HSEsol gives ClMoNa₃O₄ (P4/nmm, No. 129) a theoretical direct gap E_g^dir of 6.10 eV.